{"formula": "InCr(BO3)2", "sg": "R-3", "xc": "r2SCAN+U", "remark": "the magnetic order is undecided", "max. atomic moment [Bohr magnetons]": 2.47, "spontaneous magnetization [T]": 0.37, "E(lowest non-FM order) − E(FM) [meV per magnetic atom]": 0.0}
{"formula": "Tl2CuO4", "sg": "I41/a", "xc": "r2SCAN+U", "max. atomic moment [Bohr magnetons]": 0.65, "spontaneous magnetization [T]": 0.00, "E(lowest non-FM order) − E(FM) [meV per magnetic atom]": -4}
{"formula": "Na₄NiO₃", "sg": "Cc, no. 9", "xc": "r2SCAN+U", "remark": "the magnetic order is undecided", "max. atomic moment [Bohr magnetons]": 1.52, "spontaneous magnetization [T]": 0.00, "E(lowest non-FM order) − E(FM) [meV per magnetic atom]": 0.0}
{"formula": "MnNiSn", "sg": "Cmcm", "xc": "r2SCAN", "max. atomic moment [Bohr magnetons]": 3.89, "spontaneous magnetization [T]": 0.00, "Fermi-level spin polarization magnitude [%]": 0.00, "E(lowest non-FM order) − E(FM) [meV per magnetic atom]": -29}